Be3Zn2Se5 (R3m); DFT (r2SCAN); enthalpy of formation -0.86 eV per atom